Simulation summary

formula & symmetry & functional & remark & result \\
\hline
Sc$_{4}$Co$_{3}$In & #123 & DFT (r2SCAN) & - & interband ε$_{2}$ at 3 eV 17; interband ε$_{2}$ at 5 eV 9.4 \\
YMg4Ni & Pmma & DFT (r2SCAN) & - & atomic volume 21.4 Å^3/atom \\
Sc2ZrZn3 & P4/mmm & DFT (r2SCAN) & - & volume-normalized absorption cross section of a small nanosphere in water (400–700 nm) 15 μm²/μm³; volume-normalized absorption cross section of a small nanosphere in water (700–1350 nm) 5.5 μm²/μm³ \\
Ba$_{2}$Rh$_{4}$Sb$_{3}$As & #115 & DFT (r2SCAN) & - & total spin moment (SOC included) 0.71 μB per formula unit \\
Nd2H2SeS & P-3m1 & DFT (r2SCAN) & 4f levels left out & calculated electronic band gap 2.45 eV \\
Mn$_{2}$FeGe$_{3}$ & #65 & DFT (r2SCAN) & - & calculated electronic band gap 0.00 eV \\
Mn$_{3}$VCl$_{8}$ & #166 & r2SCAN+U+rVV10 shifted to the HSE06 gap & - & refractive index in the long-wavelength limit 1.83; ε$_{∞}$ 3.36; index of refraction n for 589 nm light 1.87; birefringence Δn at long wavelengths 0.057; 589 nm birefringence 0.065; Abbe number V$_{d}$ 37 \\
Li$_{3}$Ta$_{7}$O$_{19}$ & #176 & DFT (r2SCAN) & - & calculated smallest direct gap including spin–orbit coupling (SOC) 3.51 eV \\
ZrW$_{2}$O$_{8}$ & #31 & DFT (r2SCAN) & - & V$_{zz}$(Zr) 1.22 ×10²¹ V/m²; Zr-site field-gradient asymmetry parameter 0.11; magnitude of the Zr quadrupole coupling constant 5.21 MHz; frequency of the uppermost Zr NQR line 1.56 MHz \\
Cu$_{14}$AuGe & #38 & DFT (r2SCAN) & - & 3d orbital population per Cu atom (occupied states) 9.8; Cu 3d-band center vs. E$_{F}$ (occupied states) -3.01 eV; 5d orbital population per Au atom (occupied states) 9.7; Au 5d-band center vs. E$_{F}$ (occupied states) -5.75 eV; 4s orbital population per Ge atom (occupied states) 1.6; Ge 4s-band center vs. E$_{F}$ (occupied states) -9.29 eV \\
Lu$_{2}$TiO$_{5}$ & #63 & DFT (r2SCAN) & - & 5d orbital population per Lu atom (occupied states) 1.2; DOS-weighted average of E − E$_{VBM}$ over occupied Lu 5d states -2.83 eV; 4f orbital population per Lu atom (occupied states) 14; DOS-weighted average of E − E$_{VBM}$ over occupied Lu 4f states -1.59 eV; 3d orbital population per Ti atom (occupied states) 1.9; DOS-weighted average of E − E$_{VBM}$ over occupied Ti 3d states -3.14 eV \\
KHC3O2 & P21/c & DFT (r2SCAN) & - & 2p orbital population per O atom (occupied states) 4.7; DOS-weighted average of E − E$_{VBM}$ over occupied O 2p states -3.38 eV \\
SrMg$_{11}$Pd & #12 & DFT (r2SCAN) & - & plasma frequency 4.77 eV; RMS Fermi velocity 6.18 ×10⁵ m/s; ρλ 14.7 ×10⁻¹⁶ Ω m²; ħω_p,min 4.57 eV; maximum plasma frequency 5.03 eV; resistivity × MFP along the best axis 13.8 ×10⁻¹⁶ Ω m² \\
HfZr$_{2}$C$_{2}$ & #71 & DFT (r2SCAN) & - & mean Bader charge on hafnium atoms 1.32 e; mean Bader charge on zirconium atoms 1.56 e; mean Bader charge on carbon atoms -2.22 e \\
Cu$_{5}$AuGe & #65 & DFT (r2SCAN) & - & CIELAB lightness L* 84; CIE a* 1; colour coordinate b* 12; C* 12 \\
LaFe$_{4}$Si$_{4}$ & #87 & DFT (r2SCAN) & - & mean La Bader volume 21.9 Å3; mean Fe Bader volume 12.2 Å3; mean Si Bader volume 16.1 Å3 \\